First-principles data

| Compound | Symmetry | Method | Remark | Mixing enthalpy with respect to I-4m2 CsIn3 and I-4m2 RbIn3 [meV atom⁻¹] |
|---|---|---|---|---|
| CsRb2In9 | I-4m2, No. 119 | HSE06 | doubtful: it includes the strain energy of another functional's geometry | 3.946 |